Calculated properties

According to HSE06, Os on Si's site in 4H-SiC [P63mc] (4H polytype, charge -1, spin 1/2, on the hexagonal site of Si, about Cs symmetry, nucleus: Si with 4 C at 1.88 to 1.90 Å, 3.09 Å from the atom with the most spin, mean of 2 alike) has a Voronoi atomic spin population ρ of 0.011 electrons, a Ns↑ − Ns↓ in the atom's PAW sphere of 0.002 electrons, an integrated p spin density inside the atomic PAW sphere of 0.003 electrons and an integrated d spin density inside the atomic PAW sphere of 0.001 electrons.
According to rev-vdW-DF2//r2SCAN+rVV10, the etch step (*Ge)2(*SiCl)SiCl + Cl(g) → (*Ge)2SiCl2 + *SiCl• (Cl• breaking the Si-Si dimer bond; Ge in place of two of the site's Si neighbours) on Si(100)-(2×1), with one Cl on each dimer atom (1.18 nm² cell) (remark: r2SCAN+rVV10 missed its lab check on barriers; its electronic state is in doubt; other bonds change too; semilocal DFT tends to lower or remove radicals' barriers; the etchant has already bound at the start; the path was followed in a higher electronic state; the saddle covers only part of the step; the saddle may be that of another motion) has a reverse barrier from an intermediate of 0.30 eV.
According to PBEsol on HSE06 geometries, a chromium dopant on a titanium site (Cr_Ti) in anatase titanium dioxide [#141] (charge 0, spin 1, about C2v symmetry, nucleus: Ti with 6 O at 1.94 to 1.98 Å, 3.75 Å from the atom with the most spin, mean of 2 alike) (remark: hardly checked against measurements for such a metal) has an isotropic hyperfine parameter a for ⁴⁷Ti of 0.78 MHz and an A_dip(⁴⁷Ti) (A∥ = A_iso + 2A_dip) of -0.12 MHz.
According to r2SCAN, Cu on Ni's site in Ni2Al3 [P-3m1] (remark: not checked against measurements) has a solution energy of Cu relative to bulk Cu and bulk Ni of 0.79 eV.
At the transition-state theory on r2SCAN+rVV10 level, the reaction As-As + HCl → As-Cl + H-As of one molecule with one As-As bond in As2Se3 with an amorphous structure (single As–As bond (2.55 Å) chosen for a low TS energy, attacked As with 2 Se and 1 As neighbours, leaving As with 1 Se and 2 As neighbours at angles of 85° and 101° to the bond) (remark: not checked against measurements; a learned potential made the glass; the highest of 2 saddles; a higher saddle may lie on the way; no tunnelling or back reaction) shows a log10 of the pre-exponential factor in s⁻¹ at 25 °C, including the zero-point contribution of 12.4, a common logarithm of the rate constant in s⁻¹ at T = 400 °C, given a molecule neighboring the bond of 4.9, a log₁₀ of the pseudo-first-order rate constant per bond in s⁻¹, in equilibrium with gas at 1 bar and 400 °C of 1.3, a log10 of the pre-exponential factor in s⁻¹ at 400 °C, including the zero-point contribution of 12.4, a common logarithm of the rate constant in s⁻¹ at T = 900 °C, given a molecule neighboring the bond of 8.1 and a log₁₀ of the pseudo-first-order rate constant per bond in s⁻¹, in equilibrium with gas at 1 bar and 900 °C of 3.2.
According to r2SCAN+rVV10, the reaction Si-OH + H2S → Si-SH + H2O of one molecule with one Si-OH bond in amorphous SiO2 with one OH group per six Si atoms (Si36O75H6 model) (at a representative 1.62 Å Si–O bond, with the attacked Si coordinated by 4 O, and the leaving O by 1 H and 1 Si at 114° to that bond) (remark: the glass is a bond-switching model; the highest of 2 saddles) has a ZPE of the transition state minus that of the free gas and the empty glass of 0.15 eV.
According to r2SCAN, an O atom (bonded to 1 In, 1 Ga and 1 Zn; 3.46 Å from the defect) at interstitial H (charge -1; as H on metal; nearest metals Ga at 1.5 Å, In at 2.3 Å, Ga at 3.4 Å, Ga at 3.7 Å and Zn at 3.8 Å) in amorphous In-Ga-Zn-O (In:Ga:Zn = 3:2:1) (remark: such values missed their lab check; a learned potential made the glass; usually not the lowest form at this charge; includes a lasting rearrangement of the glass) has a ¹⁷O quadrupole coupling constant (C_Q) of 6.13 MHz and an asymmetry ηQ of the quadrupole coupling tensor of 0.26.
At the optB88-vdW//rev-vdW-DF2 level, the reaction Al(CH3)2Cl* → Al(CH3)Cl* + CH3* on Al/Ir-terminated IrAl(110) precovered with 7.8 CH3 per nm² (1.02 nm² cell) (remark: the same calculation in rev-vdW-DF2 missed its lab check on clean surfaces' barriers; the barrier may be too high, as the path starts above the reactants' lowest state; a structure isn't fully relaxed) shows a forward activation barrier from the adsorbed reactant of 2.60 eV and a transition-state energy referenced to the vapor-phase reactant of 1.91 eV.
At the harmonic transition-state theory on rev-vdW-DF2 level, adsorbed Ru(acac)2(CO)2 → adsorbed Ru(acac)(CO)2 + adsorbed acac on Ru(0001) pre-covered by B at 23.9 nm⁻² (1.59 nm² cell, acac: acetylacetonate) (remark: this method missed its lab check on clean surfaces' barriers; the surface itself rearranges; the search may have missed a lower arrangement of the layer; only an estimate, as no saddle converged; may be too fast, as any rise to the separated fragments isn't counted) shows a 200 °C forward rate constant, log10(k/s⁻¹) of -6.7, a 300 °C forward rate constant, log10(k/s⁻¹) of -3.4, a 400 °C forward rate constant, log10(k/s⁻¹) of -1.0 and a log10 of the reactive sticking probability at 300 °C of -7.9.
According to optB86b-vdW on r2SCAN geometries, Rh_i migration in hafnium diboride [#191] (remark: not checked against measurements) has a migration barrier within the (001) plane of 2.93 eV, an upper bound on the 3D migration barrier of 3.55 eV, a relative energy of the true interstitial configuration, referenced to the most stable configuration with the atom on a host site of 2.61 eV and an activation energy for migration as a true interstitial, with no stop on a host atom's site of 0.32 eV.
According to PBE0-D3(BJ)//ωB97X-D3(BJ), the gas-phase insertion Mo((CH3)3CN)2Cl2 + SiH2 → Mo((CH3)3CN)2(SiH2Cl)Cl (remark: the same calculation in ωB97M-V missed its lab check on transition metals' reaction enthalpies) has an enthalpy of reaction at 298 K of -243.0 kJ mol⁻¹.
According to PBEsol (partly with r2SCAN force constants) + T-matrix and Boltzmann transport, a bismuth dopant on a gallium site (Bi_Ga) in monoclinic gallium oxide (charge-neutral defects at octahedral gallium sites, mean over crystal directions) (remark: the same calculation in r2SCAN missed its lab check) has a critical defect density nc for a 10% loss of lattice thermal conductivity (LTC) at 300 K of 1.3e+19 cm^-3 and a critical defect density nc for a 50% loss of lattice thermal conductivity (LTC) at 300 K of 2.5e+20 cm^-3.
At the r2SCAN+rVV10 level, tetragonal (P42/nmc) HfO2:Y,H with Y at a cation-site fraction of 6.25% and H at an anion-site fraction of 3.12% (fully relaxed, single Hf30Y2O62H2 SQS) (remark: this method missed its lab check) shows a total energy difference with respect to the polar Pca2_1 polymorph of 64.4 meV per formula unit.
According to PBEsol, diffusion of W along the fcc Ir Σ5 (210)[001] symmetric tilt GB (remark: the same calculation in r2SCAN missed its lab check) has a segregation energy referenced to the solute's lowest-energy site in bulk Ir (negative values favor segregation) of -0.12 eV.
At the binary-encounter-Bethe (BEB) theory on G0W0 levels//ωB97X-D3(BJ) level, gaseous P(SH)3 (name: tris(sulfanyl)phosphine) (remark: not checked against measurements) shows a total ionization cross section at an incident electron energy of 70 eV of 16.6 Å², a total ionization cross section at an incident electron energy of 100 eV of 15.4 Å², a total ionization cross section at an incident electron energy of 200 eV of 11.4 Å², a total ionization cross section at an incident electron energy of 500 eV of 6.29 Å² and a total ionization cross section at an incident electron energy of 1000 eV of 3.72 Å².
At the r2SCAN-D4//ωB97X-D3(BJ) level, the gas-phase insertion WO2Cl2 + GeH2 → WO2(GeH2Cl)Cl (remark: the same calculation in ωB97M-V missed its lab check on activation energies) shows a relative enthalpy ΔH of the singlet TS in step 2 of 2 at 298 K (separated reactants as zero) of -133.9 kJ mol⁻¹.
According to r2SCAN, fcc Cu Σ9 (114)[1-10] symmetrical tilt grain boundary with Zn impurity (most stable site, solute coverage of 1 atom per 1.08 nm²) has a solute-to-nearest-Cu distance for the Zn solute of 2.55 Å, a Bader charge on the Zn solute atom of 0.28 e and a Voronoi atomic volume of segregated Zn of 12.9 Å^3.
According to ωB97M-V/C-PCM//B3LYP-D4, the aqueous oxidation of the Si-H bond of Si-H at a corner of a ten-atom cage cut from silicon and capped with H, as on a (111) face (a cluster model of silicon) by H2O2 with HCl (3 further explicit waters, etchant at 1 mol/L, its parts already together, one-step oxidation) (remark: this method missed its lab check; probably too high, as this functional overestimates saddles with a long O-O bond) has a relative Gibbs free energy of the TS (separated reactants = 0, 25 °C, forms Si-O and H-O, breaks Si-H and O-O, transfers 2 H) of 139.1 kJ mol⁻¹.
According to ωB97X-D3(BJ), the gas-phase ligand exchange SiH(N(CH3)2)3 + GeH4 ⟶ SiH2(N(CH3)2)2 + GeH3N(CH3)2 has a r_Si–H (new bond in product 1) of 1.49 Å, a Mayer bond order of the first product's new silicon–hydrogen bond of 0.94, a first product's Hirshfeld charge on silicon of 0.38 e, a Ge-N bond length in the second product (bond formed by the reaction) of 1.84 Å, a MBO(Ge–N) for the new bond in the second product of 1.00 and a Hirshfeld charge at the Ge center of the second product of 0.33 e.
According to r2SCAN+rVV10, the reaction Zr* + 4 F* + 3 SiBr4(g) → ZrFBr3(g) + 3 SiFBr3(g) at the added Zr atom (originally bonded to 6 F) on (100) surface of β-ZrF4 with one ZrF4 unit added (1.54 nm² supercell) (remark: this method missed its lab check on which materials etch) has a net reaction energy per atom removed of 0.92 eV.
At the HSE06//r2SCAN+rVV10 level, hydroxylated MgO(111), with 13.1 bridging OH per nm², after adsorbing 8.7 HCl per nm² (0.92 nm² cell) (remark: a rebuilt layer, which a real surface needn't reach) shows an energy of the highest occupied electronic state in the slab's upper half, with the vacuum level at zero of -7.79 eV.
According to HSE06, a defect pair of a carbon dopant on a nitrogen site and a nitrogen vacancy (C_N–V_N) in sinoite (disilicon dinitride oxide) (lowest formation energy configuration for each q) (remark: the pair may not be bound; not checked against measurements) has a lowest principal elastic dipole moment at charge -2 and EF = Ev (positive sign: defect expands the lattice) of -9.6 eV, a middle eigenvalue of the elastic dipole tensor, charge state -2, EF at the valence band maximum (positive for lattice expansion) of 8.1 eV and a maximum eigenvalue of the elastic dipole tensor Pij for q = -2 and EF = E_VBM (positive = expansive) of 25.2 eV.
At the r2SCAN level, tetragonal P42/nmc Hf0.5Zr0.5O2 with La substituting 12.5% of the cation sites and charge-compensating vacancies on 3.12% of the O sites (in-plane lattice fixed to the polar phase's (001) plane at -2% biaxial strain, most stable orientation of this phase, one Hf14Zr14La4O62 special quasirandom structure) (remark: the same calculation in r2SCAN+rVV10 missed its lab check; the tetragonal cell is distorted, and is tetragonal only on average) shows an energy relative to the monoclinic film of -28.0 meV per formula unit.
At the optB88-vdW//rev-vdW-DF2 level, the reaction (Cp)* → cyclo[CCHCHCHCH]* + H* on Al/Cu-terminated θ-CuAl2(101) (remark: not checked against measurements) shows a ΔE_rxn (species adsorbed separately) of 0.26 eV.
At the r2SCAN+rVV10 level, the ligand transfer F* + Ga(NMe2)3 → NMe2* + GaF(NMe2)2, which hands NMe2 to a top Zr atom (originally bonded to 6 F) on β-phase ZrF4(100) (1.54 nm² supercell) (remark: not checked against measurements) shows a reactant adsorption energy before reaction (negative means binding) of -1.96 eV, a reaction energy ΔE = E(separated products) − E(separated reactants) of -0.11 eV, an E(adsorbed products) − E(separated reactants) of -1.43 eV and a product desorption energy of 1.32 eV.
According to LAK on r2SCAN geometries, MgZnO2 (Pmc21) with 6.25% of the Mg sites occupied by Al (1.3×10²¹ cm⁻³) (ordered alloy supercell, periodic charge-neutral doping, pristine r2SCAN lattice constants, SOC not included) (remark: not checked against measurements) has a Fermi level relative to the conduction band minimum of 1.076 eV.
According to ωB97M(2) with measured sublimation enthalpies and rev-vdW-DF2's formation energy of the solid, the conversion of gaseous CoH(PF3)4 + 2 SiHCl3 + 3/2 H2 into solid CoSi2 and gaseous 4 PF3 + 6 HCl (remark: the same calculation in ωB97M-V missed its lab check) has a ΔH(298 K) of reaction of 7.06 eV.
At the r2SCAN ΔSCF on HSE06 geometries level, an Al atom (bonded to 3 O at 1.75 to 1.78 Å and 1 N at 1.84 Å; bonded to the added N; 1.7 Å into the amorphous Al2O3 from the interface) at an O vacancy with 2 N in place of 2 O beside it (charge +2; 0.6 Å into the amorphous Al2O3 from the interface) in a stack of non-crystalline Al2O3 layer over a non-crystalline InGaZnO4 underlayer (remark: atoms' shifts narrowly missed their lab check; one small model of the interface; includes a wider rearrangement of the stack; an unsure alignment; atoms move off their sites; the frozen core made Al's shifts 12% off in test molecules) shows an Al 2p chemical shift from the average binding energy in the bulk-like region of the amorphous Al2O3 in the absence of the defect of -0.13 eV.
At the r2SCAN level, a Ga atom (with a share of the trapped electrons; neighbours O at 1.85, 1.86 and 1.95 Å; nearest metal Zn at 2.45 Å; 1.65 Å from the defect) at an O vacancy (charge 0; the missing O was bonded to 1 Ga and 2 Zn; nearest metals Zn at 1.6 Å, Zn at 1.6 Å, Ga at 1.6 Å, Zn at 3.2 Å and Zn at 3.4 Å) in amorphous gallium-zinc oxide (1:5 Ga:Zn) (remark: not checked against measurements; a learned potential made the glass; with the core hole its sign may differ) shows an initial-state Ga 1s binding energy relative to the average for gallium in the defect-free film of 0.49 eV and an initial-state Ga 1s core-level binding energy shift relative to the same atom in the defect-free structure of 0.48 eV.
According to r2SCAN, Cr_i migration in tungsten [#223] (remark: not checked against measurements; activation energies built on it missed their lab check) has a migration barrier in all three dimensions of 0.85 eV.
According to rev-vdW-DF2, the Si2H6 adsorbate on the Si termination of NiSi2(111) with an existing CH2CHCH2 adlayer (5.2 CH2CHCH2 nm⁻²) (supercell area of 1.15 nm²) (remark: the surface itself rearranges; the layer rearranges into a lower form than its reference; the search may have missed a lower arrangement of the layer) has an adsorbate net charge from Bader charge analysis of 0.00 e, an adsorption-induced work function change of 0.03 eV and a highest harmonic vibrational frequency of the adsorbate of 2161 cm-1.
At the optB88-vdW on rev-vdW-DF2 geometries level, an ordered monolayer of the alkyne C12H5F17 (R-C≡CH → RCC* + ½ H2, R = 1H,1H,2H,2H-perfluorodecyl) on bare Al(111) (2.42 molecules per nm², 1 per cell) (remark: not checked against measurements; noisy by about 0.05 eV) shows a surface work function prior to functionalisation of 4.21 eV.